A Cr interstitial in TiTaN2 [I41/amd] (an ordered alloy) was studied in optB86b-vdW on r2SCAN geometries (remark: not checked against measurements), where its dissolution energy of Cr, referenced to bulk Cr equals 6.21 eV.

an extra W atom in hydrogenated amorphous silicon carbonitride (SiCN:H) with 21% H (charge +2, Fermi level at mid-gap, mean over cells' lowest sites) was studied in PBEsol on r2SCAN geometries (remark: not checked against measurements; the glass is a bond-switching model; the guest binds to a flaw of the glass in some cells; the glass settled further in some cells), where its E_sol (ref. bulk W) equals 2.96 eV and its solution energy with a gas-phase W atom as reference equals -6.18 eV.

An In interstitial in vanadium nitride [P-6m2] was studied in PBEsol on r2SCAN geometries (remark: not checked against measurements; a structure wasn't relaxed in its final electronic state; it pushes an atom of V off its site), where its dissolution energy of In, referenced to bulk In equals 15.82 eV.

A Hf substitutional on Pt in platinum dialuminide [Fm-3m] (rich limits set by the pure elements or spontaneous vacancies, ignoring other compounds) was studied in RPBE on r2SCAN geometries (remark: not checked against measurements), where its defect formation energy of dissolved Hf, Pt-rich chemical potentials, bulk Hf reference equals 4.50 eV and its defect formation energy of dissolved Hf, Al-rich chemical potentials, bulk Hf reference equals 1.87 eV.

Within r2SCAN, B trapped at a vacancy of Al in V2AlC [P63/mmc] (B next to 6 V and 6 Al, including the vacancy's formation, B taken from B2H6 with release of H2, removed Al referred to the pure element) (remark: not checked against measurements) is found to have a solution energy without ZPE correction of 2.36 eV and a solution energy E_sol including zero-point energy of 1.95 eV.

Within optB86b-vdW on r2SCAN geometries, a vanadium interstitial in zirconium diboride [P6/mmm] (remark: not checked against measurements; may not be converged with the cell's size) is found to have a dissolution energy of V, referenced to bulk V of 9.91 eV.

Within DD-PBE0 on r2SCAN geometries, an extra Ge atom in phosphosilicate glass with one P to eight Si (charge +3, Fermi level at mid-gap, mean over cells' lowest sites) (remark: not checked against measurements; the glass is a bond-switching model) is found to have a solution energy with a gas-phase Ge atom as reference of 1.73 eV.

Within r2SCAN, interstitial Ti in a-SiN:H with 20 at.% H (charge +4, Fermi level at mid-gap, mean over cells' lowest sites) (remark: not checked against measurements; the glass is a bond-switching model) is found to have an E_sol (ref. bulk Ti) of 5.17 eV and a solution energy with a gas-phase Ti atom as reference of 0.52 eV.

Within r2SCAN+rVV10 on rescaled r2SCAN geometries, Cl bound to the Si vacancy in titanium disilicide [Cmcm] (the lowest of the inequivalent Si sites, Cl next to 4 Ti and 8 Si, including the vacancy's formation, Cl taken from Cl2 gas, removed Si referred to the pure element) (remark: not checked against measurements) is found to have a solution energy without ZPE correction of 2.15 eV and an E_sol incl. r2SCAN ZPE of 2.17 eV.

an additional zinc atom in the amorphous ZrSiO4 matrix (charge 0, mean over cells' lowest sites) was studied in r2SCAN (remark: not checked against measurements; a learned potential made the glass), where its E_sol (ref. bulk Zn) equals 1.38 eV and its solution energy with a gas-phase Zn atom as reference equals -0.10 eV.

Mo on a lattice site in gold [Fm-3m] was studied in optB86b-vdW on r2SCAN geometries (remark: not checked against measurements), where its dissolution energy of Mo, referenced to bulk Mo equals 1.32 eV.

An In substitutional on C in tungsten carbide [P-6m2] (rich limits set by the pure elements or spontaneous vacancies, ignoring other compounds) was studied in PBEsol on r2SCAN geometries (remark: not checked against measurements), where its defect formation energy of dissolved In, W-rich chemical potentials, bulk In reference equals 10.27 eV and its defect formation energy of dissolved In, C-rich chemical potentials, bulk In reference equals 10.76 eV.

S bound to the O vacancy in ruthenium(IV) oxide [P42/mnm] (S next to 3 Ru and 1 O, including the vacancy's formation, S taken from H2S with release of H2, removed O referred to the pure element) was studied in PBEsol on rescaled r2SCAN geometries (remark: not checked against measurements; run without spin, though r2SCAN would give the crystal moments), where its solution energy without ZPE correction equals 3.03 eV and its E_sol incl. r2SCAN ZPE equals 2.98 eV.

Within rev-vdW-DF2 on r2SCAN+rVV10 geometries, one H2O molecule in amorphous MgSiO3 network (at one cell's lowest site, centred 2.4 Å from the nearest atom of the undisturbed glass, closest contact H to O 1.79 Å) (remark: not checked against measurements; a learned potential made the glass; for the intact gas, which may also react with the glass) is found to have an incorporation energy E_inc (free-gas reference, negative means bound) of -0.72 eV.

Within optB86b-vdW on r2SCAN geometries, a Ga substitutional on C in Ti2AlC [P63/mmc] (remark: not checked against measurements) is found to have a solution energy of Ga relative to bulk Ga and diamond of 4.80 eV.

Within r2SCAN, a Hf substitutional on Ta in Ta5N6 [P63/mcm] (the lowest of the inequivalent sites) (remark: not checked against measurements; the ideal crystal is unstable in this method) is found to have a solution energy of Hf relative to bulk Hf and bulk Ta of -1.97 eV.

Within RPBE on r2SCAN geometries, a Sb substitutional on Si in nickel monosilicide [Pnma] (rich limits set by the pure elements or spontaneous vacancies, ignoring other compounds) (remark: not checked against measurements) is found to have a defect formation energy of dissolved Sb, Ni-rich chemical potentials, bulk Sb reference of 0.66 eV and a defect formation energy of dissolved Sb, Si-rich chemical potentials, bulk Sb reference of 1.59 eV.

one excess Co atom in organosilicate low-k dielectric (SiCOH) with 1/4 of bridges as CH2 (charge 0, mean over cells' lowest sites) was studied in HSE06 on r2SCAN geometries (remark: not checked against measurements; the glass is a bond-switching model), where its solution energy with a gas-phase Co atom as reference equals -0.95 eV.

Within optB86b-vdW on r2SCAN geometries, Ga on Ni's site in Ni3Si [Pm-3m] (rich limits set by the pure elements or spontaneous vacancies, ignoring other compounds) (remark: not checked against measurements) is found to have a defect formation energy of dissolved Ga, Ni-rich chemical potentials, bulk Ga reference of 0.19 eV and a defect formation energy of dissolved Ga, Si-rich chemical potentials, bulk Ga reference of -0.41 eV.

Within PBEsol on rescaled RPBE geometries, interstitial P in Ni [Fm-3m] (ferromagnetic, most stable site, P next to 6 Ni, P taken from PH3 with release of H2) (remark: not checked against measurements) is found to have a solution energy without ZPE correction of 1.16 eV and a ZPE-corrected solution energy (ZPE from RPBE) of 1.01 eV.

A Co interstitial in hafnium carbide [Fm-3m] was studied in optB86b-vdW on r2SCAN geometries (remark: not checked against measurements), where its dissolution energy of Co, referenced to bulk Co equals 5.79 eV.

one additional Ni atom in an amorphous SiOₓ network with x = 1.75 (charge +3, Fermi level at mid-gap, mean over cells' lowest sites) was studied in PBEsol on r2SCAN geometries (remark: not checked against measurements; the glass is a bond-switching model; charge or spin leaves the guest in some cells; an electronic state is unsure), where its E_sol (ref. bulk Ni) equals 9.17 eV and its solution energy with a gas-phase Ni atom as reference equals 3.71 eV.

A Mg substitutional on Si in zirconium disilicide [Cmcm] (the lowest of the inequivalent sites, rich limits set by the pure elements or spontaneous vacancies, ignoring other compounds) was studied in r2SCAN (remark: not checked against measurements), where its defect formation energy of dissolved Mg, Zr-rich chemical potentials, bulk Mg reference equals -0.22 eV and its defect formation energy of dissolved Mg, Si-rich chemical potentials, bulk Mg reference equals 0.57 eV.

An Ag substitutional on Si in iridium monosilicide [Pnma] (rich limits set by the pure elements or spontaneous vacancies, ignoring other compounds) was studied in optB86b-vdW on r2SCAN geometries (remark: not checked against measurements), where its defect formation energy of dissolved Ag, Ir-rich chemical potentials, bulk Ag reference equals 2.07 eV and its defect formation energy of dissolved Ag, Si-rich chemical potentials, bulk Ag reference equals 3.37 eV.

Within RPBE on rescaled r2SCAN geometries, C bound to the Si vacancy in tantalum disilicide [P6222] (C next to 5 Si and 5 Ta, including the vacancy's formation, C taken from diamond, removed Si referred to the pure element) (remark: not checked against measurements) is found to have a solution energy without ZPE correction of 3.27 eV.

A Ga interstitial in tantalum nitride [P-6m2] was studied in PBEsol on r2SCAN geometries (remark: not checked against measurements; it pushes an atom of N off its site), where its dissolution energy of Ga, referenced to bulk Ga equals 10.41 eV.

A Mg substitutional on Si in molybdenum disilicide [I4/mmm] (rich limits set by the pure elements or spontaneous vacancies, ignoring other compounds) was studied in r2SCAN (remark: not checked against measurements; may not be converged with the cell's size), where its defect formation energy of dissolved Mg, Mo-rich chemical potentials, bulk Mg reference equals 0.55 eV and its defect formation energy of dissolved Mg, Si-rich chemical potentials, bulk Mg reference equals 1.26 eV.

Within RPBE on rescaled r2SCAN geometries, an O interstitial in RuTi [Pm-3m] (most stable site, O next to 2 Ru and 4 Ti, O taken from H2O with release of H2) (remark: not checked against measurements) is found to have a solution energy without ZPE correction of 1.36 eV and an E_sol incl. r2SCAN ZPE of 1.15 eV.

an additional boron atom in the amorphous NbN matrix (relaxed from the largest voids, mean over sites) was studied in r2SCAN (remark: not checked against measurements; a learned potential made the glass), where its E_sol (ref. bulk B) equals 0.33 eV.

an extra Ni atom in amorphous AlN (charge -1, Fermi level at mid-gap, mean over cells' lowest sites) was studied in PBEsol on r2SCAN geometries (remark: not checked against measurements; a learned potential made the glass; charge or spin leaves the guest in some cells), where its E_sol (ref. bulk Ni) equals 1.89 eV and its solution energy with a gas-phase Ni atom as reference equals -3.57 eV.

Within r2SCAN, an additional calcium atom in the amorphous LaAlO3 matrix (charge +2, Fermi level at mid-gap, mean over cells' lowest sites) (remark: not checked against measurements; a learned potential made the glass) is found to have an E_sol (ref. bulk Ca) of -3.21 eV and a solution energy with a gas-phase Ca atom as reference of -5.31 eV.

Within r2SCAN, a Co substitutional on Nb in niobium disilicide [P6222] (rich limits set by the pure elements or spontaneous vacancies, ignoring other compounds) (remark: not checked against measurements) is found to have a defect formation energy of dissolved Co, Nb-rich chemical potentials, bulk Co reference of 2.53 eV and a defect formation energy of dissolved Co, Si-rich chemical potentials, bulk Co reference of 0.92 eV.